Within r²SCAN, a Ga atom (bonded to 4 O; 2.85 Å from the defect) at interstitial H (charge -1; as a hydroxyl; nearest metals Ga at 2.4 Å, Ga at 2.5 Å, Zn at 2.5 Å, Ga at 2.7 Å and Ga at 2.9 Å) in a-GaZnO (Ga:Zn = 1:1) (remark: not checked against measurements; a learned potential made the glass; metals trap two of the electrons, and in HSE06 such forms are almost never as stable as charge +1; includes a lasting rearrangement of the glass; without the cell's charged background, about 0.2 eV higher per unit of positive charge; with the core hole its sign may differ) is found to have an initial-state Ga 1s binding-energy shift (relative to its element's mean in the defect-free film) of -0.01 eV and an initial-state Ga 1s binding-energy shift (relative to the same atom without the defect) of -0.08 eV.
A Ga atom (bonded to 4 O; 2.63 Å from the defect) at an O vacancy holding two H (charge +2; as one H on metal and a hydroxyl; the missing O was bonded to 3 Ga; nearest metals Ga at 1.8 Å, Ga at 1.9 Å, Ga at 2.2 Å, Ga at 2.8 Å and Ga at 2.9 Å) in amorphous Ga2O3 was studied in r²SCAN (remark: not checked against measurements; a learned potential made the glass; without the cell's charged background, about 0.2 eV higher per unit of positive charge; with the core hole its sign may differ), where its initial-state Ga 1s binding-energy shift (relative to its element's mean in the defect-free film) equals 0.58 eV and its initial-state Ga 1s binding-energy shift (relative to the same atom without the defect) equals 0.23 eV.
A Ga atom (neighbours O at 1.81, 1.83 and 1.91 Å; H at 1.64 Å; nearest metal In at 3.14 Å; 1.64 Å from the defect) at an O vacancy holding two H (charge +2; as one H on metal and a hydroxyl; the missing O was bonded to 2 In and 1 Ga; nearest metals Ga at 1.7 Å, In at 2.0 Å, In at 2.4 Å, Ga at 3.3 Å and Zn at 3.8 Å) in a-InGaZnO4 (low density, 4.75 g/cc) was studied in r²SCAN (remark: not checked against measurements; a learned potential made the glass; without the cell's charged background, about 0.2 eV higher per unit of positive charge; with the core hole its sign may differ), where its initial-state Ga 1s binding-energy shift (relative to its element's mean in the defect-free film) equals 0.70 eV and its initial-state Ga 1s binding-energy shift (relative to the same atom without the defect) equals 0.88 eV.
Within r²SCAN, a Ga atom (with a share of the trapped electrons; neighbours O at 1.88, 1.88 and 1.94 Å; nearest metal Ga at 2.58 Å; 1.59 Å from the defect) at an O vacancy (charge 0; the missing O was bonded to 1 In and 2 Ga; nearest metals Ga at 1.5 Å, Ga at 1.6 Å, In at 2.3 Å, In at 3.5 Å and Ga at 3.6 Å) in a-InGaO (In:Ga = 1:1) (remark: not checked against measurements; a learned potential made the glass; includes a lasting rearrangement of the glass; with the core hole its sign may differ) is found to have an initial-state Ga 1s binding-energy shift (relative to its element's mean in the defect-free film) of 0.20 eV and an initial-state Ga 1s binding-energy shift (relative to the same atom without the defect) of 0.18 eV.
Within r²SCAN, a Ga atom (bonded to 4 O; 3.51 Å from the defect) at interstitial H (charge +1; as a hydroxyl; nearest metals Ga at 2.3 Å, Zn at 2.4 Å, Ga at 3.3 Å, Zn at 3.3 Å and Zn at 3.4 Å) in amorphous In-Ga-Zn oxide (In:Ga:Zn = 1:3:2) (remark: not checked against measurements; a learned potential made the glass; without the cell's charged background, about 0.2 eV higher per unit of positive charge; with the core hole its sign may differ) is found to have an initial-state Ga 1s binding-energy shift (relative to its element's mean in the defect-free film) of 0.39 eV and an initial-state Ga 1s binding-energy shift (relative to the same atom without the defect) of 0.14 eV.
Within r²SCAN, a Ga atom (bonded to 4 O; 3.15 Å from the defect) at interstitial H (charge -1; as H on metal; nearest metals Zn at 1.6 Å, Ga at 2.6 Å, Ga at 2.7 Å, Ga at 3.1 Å and Ga at 3.1 Å) in amorphous In-Ga-Zn-O (In:Ga:Zn = 2:3:1) (remark: not checked against measurements; a learned potential made the glass; usually not the lowest form at this charge; without the cell's charged background, about 0.2 eV higher per unit of positive charge; with the core hole its sign may differ) is found to have an initial-state Ga 1s binding-energy shift (relative to its element's mean in the defect-free film) of -0.37 eV and an initial-state Ga 1s binding-energy shift (relative to the same atom without the defect) of -0.05 eV.
Within r²SCAN, a Ga atom (bonded to 5 O; 2.38 Å from the defect) at interstitial H (charge +1; as a hydroxyl; nearest metals Ga at 2.4 Å, In at 2.7 Å, Ga at 2.8 Å, Ga at 3.0 Å and In at 3.2 Å) in a-InGaO (In:Ga = 2:1) (remark: not checked against measurements; a learned potential made the glass; without the cell's charged background, about 0.2 eV higher per unit of positive charge; with the core hole its sign may differ) is found to have an initial-state Ga 1s binding-energy shift (relative to its element's mean in the defect-free film) of -0.04 eV and an initial-state Ga 1s binding-energy shift (relative to the same atom without the defect) of 0.10 eV.
A Ga atom (bonded to 4 O; 3.97 Å from the defect) (the higher in shift of 2 such) at an O vacancy holding one H (charge -1; as H on metal; the missing O was bonded to 4 Zn; nearest metals Zn at 1.5 Å, Zn at 1.7 Å, In at 2.1 Å, Zn at 2.7 Å and Zn at 3.3 Å) in amorphous In-Ga-Zn-O (In:Ga:Zn = 1:1:4) was studied in r²SCAN (remark: not checked against measurements; a learned potential made the glass; it may ionize in a larger cell; metals trap two of the electrons, and in HSE06 such forms are almost never as stable as charge +1; without the cell's charged background, about 0.2 eV higher per unit of positive charge; with the core hole its sign may differ), where its initial-state Ga 1s binding-energy shift (relative to its element's mean in the defect-free film) equals -0.02 eV and its initial-state Ga 1s binding-energy shift (relative to the same atom without the defect) equals -0.20 eV.
Within r²SCAN, a Ga atom (bonded to 4 O; 2.97 Å from the defect) at interstitial H (charge +1; as a hydroxyl; nearest metals Zn at 2.5 Å, In at 2.7 Å, Ga at 2.8 Å, Ga at 3.0 Å and In at 3.1 Å) in amorphous In-Ga-Zn-O (In:Ga:Zn = 3:1:2) (remark: not checked against measurements; a learned potential made the glass; the structure isn't a minimum in HSE06; without the cell's charged background, about 0.2 eV higher per unit of positive charge; with the core hole its sign may differ) is found to have an initial-state Ga 1s binding-energy shift (relative to its element's mean in the defect-free film) of -0.26 eV and an initial-state Ga 1s binding-energy shift (relative to the same atom without the defect) of 0.05 eV.
A Ga atom (bonded to 4 O; 2.34 Å from the defect) at interstitial H (charge +1; as a hydroxyl; nearest metals Ga at 2.3 Å, Zn at 2.5 Å, In at 2.5 Å, Ga at 2.6 Å and Zn at 2.9 Å) in amorphous In-Ga-Zn-O (In:Ga:Zn = 2:1:2) was studied in r²SCAN (remark: not checked against measurements; a learned potential made the glass; without the cell's charged background, about 0.2 eV higher per unit of positive charge; with the core hole its sign may differ), where its initial-state Ga 1s binding-energy shift (relative to its element's mean in the defect-free film) equals 0.11 eV and its initial-state Ga 1s binding-energy shift (relative to the same atom without the defect) equals 0.13 eV.
Within r²SCAN, a Ga atom (bonded to 6 O; to 4 O without the defect; 2.44 Å from the defect) at interstitial H (charge -1; as a hydroxyl; nearest metals Ga at 2.4 Å, Ga at 2.4 Å, Ga at 2.5 Å, In at 2.7 Å and In at 2.9 Å) in amorphous In-Ga-Zn-O (In:Ga:Zn = 1:4:1) (remark: not checked against measurements; a learned potential made the glass; metals trap two of the electrons, and in HSE06 such forms are almost never as stable as charge +1; includes a lasting rearrangement of the glass; without the cell's charged background, about 0.2 eV higher per unit of positive charge; with the core hole its sign may differ) is found to have an initial-state Ga 1s binding-energy shift (relative to its element's mean in the defect-free film) of -0.11 eV and an initial-state Ga 1s binding-energy shift (relative to the same atom without the defect) of -0.32 eV.
Within r²SCAN, a Ga atom (bonded to 4 O; 3.55 Å from the defect) at an O vacancy holding one H (charge -1; as H on metal; the missing O was bonded to 1 In, 1 Ga and 2 Zn; nearest metals Ga at 1.9 Å, Zn at 2.0 Å, Zn at 2.3 Å, In at 2.9 Å and Zn at 3.5 Å) in amorphous In-Ga-Zn-O (In:Ga:Zn = 1:3:6) (remark: not checked against measurements; a learned potential made the glass; it may ionize in a larger cell; metals trap two of the electrons, and in HSE06 such forms are almost never as stable as charge +1; without the cell's charged background, about 0.2 eV higher per unit of positive charge; with the core hole its sign may differ) is found to have an initial-state Ga 1s binding-energy shift (relative to its element's mean in the defect-free film) of 0.35 eV and an initial-state Ga 1s binding-energy shift (relative to the same atom without the defect) of 0.08 eV.
A Ga atom (bonded to 5 O; 2.49 Å from the defect) at interstitial H (charge -1; as H on metal; nearest metals Ga at 1.7 Å, Zn at 1.7 Å, Ga at 2.5 Å, Zn at 2.7 Å and Ga at 3.0 Å) in amorphous In-Ga-Zn oxide (In:Ga:Zn = 1:2:1) was studied in r²SCAN (remark: not checked against measurements; a learned potential made the glass; usually not the lowest form at this charge; includes a lasting rearrangement of the glass; without the cell's charged background, about 0.2 eV higher per unit of positive charge; with the core hole its sign may differ), where its initial-state Ga 1s binding-energy shift (relative to its element's mean in the defect-free film) equals 0.04 eV and its initial-state Ga 1s binding-energy shift (relative to the same atom without the defect) equals 0.25 eV.
A Ga atom (bonded to 4 O; 3.41 Å from the defect) at interstitial H (charge -1; as a hydroxyl; nearest metals Ga at 2.3 Å, Ga at 2.5 Å, In at 2.7 Å, Ga at 2.9 Å and In at 3.1 Å) in a-InGaO (In:Ga = 1:2) was studied in r²SCAN (remark: not checked against measurements; a learned potential made the glass; metals trap two of the electrons, and in HSE06 such forms are almost never as stable as charge +1; without the cell's charged background, about 0.2 eV higher per unit of positive charge; with the core hole its sign may differ), where its initial-state Ga 1s binding-energy shift (relative to its element's mean in the defect-free film) equals 0.12 eV and its initial-state Ga 1s binding-energy shift (relative to the same atom without the defect) equals -0.14 eV.